Computed values

At the DFT-PBEsol level, Al₂GaInN₄ [P3m1, No. 156] (remark: doubtful) shows a static dielectric constant of 10.5.